Calculated properties

## MgPbP<sub>2</sub> (space group I-42d)
PBEsol results
electron effective mass: 0.06 electron masses

## LiLuNiSi (space group F-43m)
LAK results
electron effective mass: 0.59 electron masses

## SrHOI (space group C2/m)
PBEsol results
electron effective mass: 0.30 electron masses

## NaRb2Ag3BiSb (space group R3m)
r2SCAN results
electron effective mass: 0.29 electron masses

## La<sub>2</sub>CoAlO<sub>6</sub> (space group R-3)
r²SCAN+rVV10 results
electron effective mass: 1.28 electron masses

## H<sub>6</sub>SeSBr<sub>2</sub> (space group R3m), (0001) biaxial strain, ε = +0.5%
r²SCAN+D3(BJ) results
remark: doubtful: it relaxed to a cell whose proportions differ from the given one's by over 8%
electron effective mass: 0.53 electron masses

## YAlB2O6 (space group R-3)
WC results
electron effective mass: 1.35 electron masses

## Al<sub>4</sub>B<sub>3</sub>P<sub>7</sub> (space group Imm2)
SCAN results
electron effective mass: 0.36 electron masses

## SnC<sub>2</sub>N<sub>2</sub>Se<sub>2</sub> (space group P-1), cell parameters taken from SnC<sub>2</sub>N<sub>2</sub>S<sub>2</sub>
r²SCAN+rVV10 results
remark: doubtful
electron effective mass: 1.26 electron masses

## ilmenite-type MgGeO<sub>3</sub> (space group R-3), +0.5% strain applied along the [0001] axis
r²SCAN+rVV10 results
electron effective mass: 0.35 electron masses

## chalcopyrite CuAlS<sub>2</sub> (space group I-42d), (001) biaxial strain, ε = +0.5%
PBEsol results
electron effective mass: 0.20 electron masses
experiment: unstrained CuAlS2 (I-42d): electron mass 0.12 m_e (single crystal, exciton reflectivity analysis)

## C<sub>2</sub>H<sub>8</sub>N<sub>6</sub>NiS<sub>2</sub> (space group P2<sub>1</sub>/c), external pressure of 1 GPa
optB88-vdW results
electron effective mass: 2.58 electron masses

## AgCd<sub>2</sub>AlSe<sub>4</sub> (space group I-42m)
TASK results
electron effective mass: 0.18 electron masses

## GeCl<sub>2</sub>F<sub>3</sub>I (space group Cmce), external pressure of 0.5 GPa
HSE06+D3(BJ) results
remark: doubtful
electron effective mass: 0.92 electron masses

## Rb<sub>3</sub>VCO<sub>8</sub> (space group Cm)
r2SCAN results
electron effective mass: 6.21 electron masses

## Hf<sub>2</sub>CN<sub>4</sub> (space group P-3m1), (0001) biaxial strain, ε = +3%
PBEsol results
electron effective mass: 1.06 electron masses

## K<sub>2</sub>CdZnF<sub>6</sub> (space group Fm-3m)
HSE06 results
electron effective mass: 0.47 electron masses

## Pb<sub>3</sub>Mg<sub>2</sub>Se<sub>5</sub> (space group R-3m)
PBEsol results
remark: doubtful: the gap is so narrow that the bands may be inverted
electron effective mass: 0.25 electron masses

## ZrSnSi<sub>2</sub>O<sub>8</sub> (space group I-4), (001) biaxial strain, ε = +3%
MS-B86bl results
electron effective mass: 0.45 electron masses

## Na3SbO4 (space group I-43m)
PBEsol+D3(BJ) results
electron effective mass: 0.38 electron masses

## HgBe3S3Se (space group Pmm2)
mBEEF results
electron effective mass: 0.39 electron masses

## C<sub>8</sub>H<sub>6</sub>S<sub>2</sub> (space group P2<sub>1</sub>/c), +0.75% strain applied along the [001] axis
HSE06+D3 results
electron effective mass: 2.61 electron masses

## C16H11BrO (space group P1)
r²SCAN+D3(BJ) results
remark: doubtful
electron effective mass: 5.40 electron masses

## KAuSe (space group Cmcm)
PBEsol results
electron effective mass: 0.36 electron masses